## low-density amorphous InGaZnO4 (5.24 g/cm³), O atom (bonded to 2 Ga and 1 Zn; 3.86 Å from the defect) at an O vacancy holding two H (charge +2; as one H on metal and a hydroxyl; the missing O was bonded to 2 In and 2 Zn; nearest metals Zn at 1.9 Å, Zn at 2.0 Å, In at 2.3 Å, In at 2.7 Å and Ga at 3.5 Å)
HSE06 on r²SCAN geometries results
remark: such values missed their lab check; a learned potential made the glass
¹⁷O NMR quadrupolar coupling parameter C_Q: 5.88 MHz

## Si [Fd-3m, no. 227], B substituting for Si at an undissociated 60° dislocation, Burgers vector 1/2⟨110⟩, line along ⟨110⟩, glide plane (111), core structure: glide set, with a 5/7 ring and its core atoms paired along the line, one defect per 15.4 Å of line
dielectric-dependent r²SCAN hybrid on r²SCAN geometries results
remark: the same calculation in r2SCAN missed its lab check
binding energy to the dislocation in charge state -1 (positive = attractive): 0.57 eV

## bare (100) surface of TiN, ordered monolayer of the carboxylic acid C11H5F17O2 (R-COOH → RCOO* + ½ H2, R = 1H,1H,2H,2H-perfluorodecyl), packing density 3.2 molecules/nm², 2 per supercell
rev-vdW-DF2 results
remark: this kind of calculation missed its lab check
d_SAM (top uncoated-surface atom to top adsorbate atom, excl. H): 14.7 Å

## a-HfO2 slab with 6.7 surface OH per nm², reaction O-H* + Hf(MeCp)2Me(OMe) → O-Hf(MeCp)2Me* + MeOH (Hf(MeCp)2Me(OMe) = methoxo(methyl)bis(methylcyclopentadienyl)hafnium) at a full inhibitor layer of aniline (bound by aniline + OH* → C6H6N* + H2O; 4.2 per nm²), less one molecule per cell,, 1.19 nm² supercell
rev-vdW-DF2//r²SCAN+rVV10 results
remark: not checked against measurements; a surface atom is drawn up, over an unknown barrier; an unconfirmed saddle; one patch of a glass that a learned potential made
transition-state energy relative to the separated reactants: 1.34 eV
E_a from the adsorbed state: 2.07 eV
E_TS(inhibited) − E_TS(uninhibited), each at its best site: 1.83 eV

## Al(Hf) substitutional point defect at the 180° domain wall with (100) wall plane in FE orthorhombic Pca2_1 Hf0.5Zr0.5O2, with the tetragonal pattern reversed and the polar layers in register, cations ordered in planes that alternate along c, charge -1, defect at (0, 0, 0) of the non-polar parent's cell, one defect per 51 Å² of wall, wall moving with oxygen crossing the cation plane
r²SCAN on r²SCAN+rVV10 geometries results
remark: not checked against measurements
activation energy for motion of an equal area of pristine domain wall: 0.105 eV

## reaction Cu(hfac)2* → Cu(CF3C(O)CC(CF3)O)(hfac)* + H* on Al-terminated θ-CuAl2(001) precovered with 3.8 CH3 per nm², 1.83 nm² cell, hfac: hexafluoroacetylacetonate
harmonic transition-state theory on rev-vdW-DF2 results
remark: this method missed its lab check on clean surfaces' barriers; the surface itself rearranges; it may split as it lands; the search may have missed a lower arrangement of the layer; may be too fast, as any rise to the separated fragments isn't counted
log10 k_f(200 °C) in s⁻¹: -11.4
log10 k_f(300 °C) in s⁻¹: -7.1
log10 k_f(400 °C) in s⁻¹: -4.0

## gas-phase silylation reaction MoO2Cl2 + SiH2Cl2 → MoO2(SiHCl2)Cl + HCl
ωB97X-D3(BJ) results
newly formed H–Cl bond distance in product 2: 1.28 Å
MBO of the newly formed H–Cl bond in product 2: 0.99

## gas-phase dissociative electron attachment e⁻ + HfMeF3 → HfF3 + CH3⁻
CCSD(T)//ωB97X-D3(BJ) results
remark: not checked against measurements
thermodynamic threshold energy at 0 K: 3.36 eV

## amorphous In-Zn oxide (In:Zn = 2:1), In atom (neighbours O at 2.12, 2.15, 2.19, 2.21, 2.26 and 2.43 Å; nearest metal Zn at 3.11 Å; 5.46 Å from the defect) at an O vacancy holding one H (charge 0; as H on metal; the missing O was bonded to 4 In; nearest metals In at 2.0 Å, In at 2.2 Å, In at 2.2 Å, In at 2.7 Å and Zn at 3.6 Å)
r2SCAN results
remark: not checked against measurements; a learned potential made the glass; it may ionize in a larger cell; this method's Ga and In couplings were 30 to 70% too small in two measured radicals; the isotropic part lacks core polarization; this form is never the stable one in HSE06
¹¹⁵In isotropic hyperfine coupling constant: 109 MHz
smallest-magnitude eigenvalue of the In-115 hyperfine matrix: 106 MHz
principal ¹¹⁵In hyperfine coupling constant of intermediate magnitude: 107 MHz
¹¹⁵In hyperfine interaction along the principal axis of strongest coupling: 113 MHz

## pristine Cu(111), reaction [C4H9S]* + Ru(dmbd)(CO)3 → [C4H9S]Ru(dmbd)(CO)2* + CO (Ru(dmbd)(CO)3 = tricarbonyl(2,3-dimethylbutadiene)ruthenium) at a full inhibitor layer of butanethiol (bound by BuSH → C4H9S* + ½ H2; 6.1 per nm²), 1.48 nm² supercell, gas pressure 10 Pa
transition-state theory on optB88-vdW//r²SCAN+rVV10 results
remark: not checked against measurements; from a constrained structure, not a true saddle; the final products' energy is unknown; with estimated vibrations
log10 of the site-normalized net reaction rate in s⁻¹ at 150 °C, with competing channels neglected: -86.9
log10 of the site-normalized net reaction rate in s⁻¹ at 250 °C, with competing channels neglected: -71.0
log10 of the site-normalized net reaction rate in s⁻¹ at 350 °C, with competing channels neglected: -60.1

## low-cristobalite SiO2 (101) facet terminated by single silanols at 4.9/nm², Si atom (in H2ISi; bonded to 2 H and I, and to O of the surface) of the adsorbed product of the step O-H* + SiH2I2 → O-SiH2I* + HI, adsorbed at a surface density of 0.61 × 10¹⁴ per cm²
HSE06 ΔSCF on r²SCAN+rVV10 geometries results
remark: its lab check passed, but had no case like this; the product may have lower forms
Si 2p3/2 core ionization energy (relative to the vacuum level of the surface with no adsorbate, calibrated using one experimental peak): 107.89 eV
Si 2p3/2 chemical shift referenced to the substrate's own Si 2p3/2 line: -0.80 eV

## a layer of atomic O on the Si-terminated NiSi2(111) surface, 5.9 O atoms/nm²
r²SCAN+rVV10 on rescaled rev-vdW-DF2 geometries results
remark: the same calculation in rev-vdW-DF2 missed its lab check on pure metals; the layer reconstructs the surface, and other reconstructions may be lower; metastable, as a structure with a displaced host atom lies lower
mean adsorption energy per O atom (O taken from gaseous H2O minus H2, negative if exothermic): -0.45 eV

## gaseous Al(EtCp)Cl2, p = 10 Pa, p(N2) = 100 Pa
unimolecular rate theory on PBE0-D3(BJ) results
remark: the same calculation in ωB97M-V missed its lab check on main-group rates
log10 of an upper bound on the total one-step unimolecular decomposition rate in s⁻¹ at 100 °C: -13.5
log10 of an upper bound on the total one-step unimolecular decomposition rate in s⁻¹ at 200 °C: -7.8
log10 of an upper bound on the total one-step unimolecular decomposition rate in s⁻¹ at 300 °C: -4.1
log10 of an upper bound on the total one-step unimolecular decomposition rate in s⁻¹ at 400 °C: -1.5
temperature for an upper-limit total one-step unimolecular decomposition rate of 0.01 s⁻¹: 380 °C

## product complex of the gas-phase reaction Si(CH3)3(NHSi(CH3)3) + Si(OH)3(Si(OH)3) → Si(CH3)3(Si(OH)3) + Si(CH3)3(NHSi(OH)3), singlet; second reactant: a molecular model of an oxygen vacancy, which is an Si-Si bond; surface modeled: silica
PW6B95-D3(BJ)//ωB97X-D3(BJ) results
remark: not checked against measurements
enthalpy relative to the separated reactants at 298 K: -69.5 kJ/mol

## AlN, Ir_Al, direction-averaged, q = +2, n_def = 1e20 cm⁻³, carrier-phonon scattering not included
PBEsol (partly with r²SCAN force constants) + T-matrix and Boltzmann transport results
remark: the same calculation in r2SCAN missed its lab check on dopants that give free carriers; the defect's scattering is probably a little low; from a small supercell, whose images affect the defect strongly
reduction in lattice thermal conductivity at 300 K: 71 %
additional thermal resistivity at 300 K: 8.0 m K/kW

## an isolated pair of neutral As and Pt atoms, lowest electronic state found, relative to the separate atoms
scalar-relativistic LDA results
remark: not checked against measurements
V(r = 0.35 Å): 8815.9 eV
V(r = 0.4 Å): 6040.9 eV
V(r = 0.45 Å): 4262.9 eV
V(r = 0.5 Å): 3046.8 eV
V(r = 0.6 Å): 1592.0 eV
V(r = 0.7 Å): 889.2 eV

## free-standing wz-GaN(0001) (bulk space group P6_3mc, thickness of 7 cation layers), no adsorbates
r²SCAN on r²SCAN+rVV10 geometries results
remark: not checked against measurements; unsure, as the film's gap is nearly or fully closed in r2SCAN+rVV10; includes the effect of the field from its faces' net charge
slab energy in excess of the bulk crystal divided by the total area of both surfaces: 3.325 J m⁻²
energy relative to bulk wurtzite (P63mc): 520.8 meV per cation

## gaseous HCOOH⁺, doublet, cation of: formic acid
ωB97X-D3(BJ) results
C-O bond length (min.): 1.254 Å
longest C–O bond length: 1.268 Å
O–H bond length: 0.981 Å
C–H bond length: 1.104 Å

## Al3Nb [I4/mmm, no. 139], complex of one Al atom on an Nb site and one Nb vacancy, D0_22 structure
RPBE results
remark: not checked against measurements
binding energy E_b (Nb vacancy and Al on Nb's site, positive = bound): 0.14 eV

## dissociative electron attachment to gas-phase SiHF2 yielding F⁻ and SiHF
PBE0-D3(BJ)//ωB97X-D3(BJ) results
remark: not checked against measurements
thermodynamic threshold energy at 0 K: 2.01 eV

## CH3NCH* -> CH3NC* + H* on RhSi(011) with the MnP structure, Si-terminated, in the b < a < c setting
rev-vdW-DF2 results
C-H separation at the saddle point for the dissociating bond: 1.73 Å
TS imaginary mode frequency with a frozen slab (absolute value): 685 cm^-1
transition-state net Bader charge of the adsorbate: -0.68 e
zero-point vibrational energy correction to the forward reaction barrier: -0.17 eV

## P at the coincidence interface of Cu(111) with Ta-terminated WC-type TaN(0001), one solute atom per 0.66 nm², matched at 4:3 surface cells, rotated by 30°, TaN strained by -0.6% and -0.6%
RPBE results
remark: the same calculation in r2SCAN missed its lab check; an idealized interface, with no sites tried inside the TaN; the conductor would break within itself first
ΔW_sep per solute atom (Rice-Wang), solute on the TaN fracture surface, negative for embrittlement: -1.93 eV

## surface step CH3C(CH2)CCH(ads) → CH2C(CH2)CCH(ads) + H(ads) on CsCl-structured RuSi(110) with mixed Ru/Si termination
rev-vdW-DF2 results
C-H separation at the saddle point for the dissociating bond: 1.70 Å
TS imaginary mode frequency with a frozen slab (absolute value): 663 cm^-1
transition-state net Bader charge of the adsorbate: -1.58 e
zero-point vibrational energy correction to the forward reaction barrier: -0.21 eV

## gaseous CN⁻, singlet, anion of: cyano radical
ωB97X-D3(BJ) results
zero point energy (ZPE): 0.135 eV
vibrational constant ω_e: 2170 cm^-1

## 4H-SiC(0001) with each outermost Si capped by one OH, I atom (bonded to Hf; one of 4 alike) of intact adsorbed HfI4, adsorbed at a surface density of 1.02 × 10¹⁴ per cm²
PBEsol ΔSCF on r²SCAN+rVV10 geometries results
remark: not checked against measurements; an idealized termination
I 3d5/2 binding energy shift relative to I bonded to Hf in gas-phase HfI4: -3.02 eV

## 2H-MoS2, N_S, 2H polytype, at the measured lattice, charge -1, atom: Mo with 1 N at 2.02 Å and 5 S at 2.41 to 2.42 Å, 2.0 Å from the defect
HSE06 ΔSCF on r²SCAN geometries results
remark: such values missed their lab check, which had only other elements
ΔBE(Mo 3d) vs. defect-free bulk: -0.38 eV

## the reaction Al(CH3CH(CH3)O)(CH3)2* → Al(CH3)2* + CH3CH(CH3)O* on Al-terminated Al3Ti(110)
RPBE//rev-vdW-DF2 results
remark: only an estimate, as no saddle converged; a reactant or product has no intact minimum
TS energy vs. gas-phase reactant: -0.15 eV

## one N atom filling a single Nb vacancy 0.7 Å beneath the Si-terminated (10-12) facet of NbSi2, N displaced from the lattice site after relaxation
BEEF-vdW on rescaled rev-vdW-DF2 geometries results
remark: the same calculation in rev-vdW-DF2 missed its lab check on pure metals; metastable, as a structure with a displaced host atom lies lower
E_form(N_Nb) with respect to NH3(g) − 3/2 H2(g) and solid Nb: 3.21 eV
segregation energy ΔE_seg referenced to a like site 4.1 Å beneath the surface (negative values favour this site): -2.07 eV

## Cr3Si-type Mo3Sn
PBEsol results
remark: not checked against measurements
ρ₀λ product (constant mean free path approximation): 9.78 ×10⁻¹⁶ Ω m²

## cleavage of fluorine from surface-bound SiF2N(CH3)2, with SiFN(CH3)2 and F both staying adsorbed, on CoSi2(111) terminated by silicon
RPBE//rev-vdW-DF2 results
remark: not checked against measurements
energy of reaction with all species adsorbed separately: 0.75 eV

## RhAl [Pm-3m, no. 221], F_i, minimum-energy position, CN = 2 (F–Al), via dissociation of HF into dissolved F and free H2
r2SCAN results
remark: not checked against measurements
energy of solution ΔE_sol (ZPE not included): 3.67 eV
zero-point-corrected energy of solution ΔE_sol: 3.62 eV

## the reaction CH2C* + O* → CHC* + OH* on Ru(10-11)
r²SCAN+rVV10//rev-vdW-DF2 results
remark: the same calculation in rev-vdW-DF2 missed its lab check
reaction barrier referenced to the separately adsorbed reactants: 1.37 eV